## TaLi3Te4 (#215)
GGA-PBEsol results
bulk modulus B: 8 GPa

## ScLu3S8 (#1)
MACE-MPA-0 (machine-learned potential) results
bulk modulus B: 77 GPa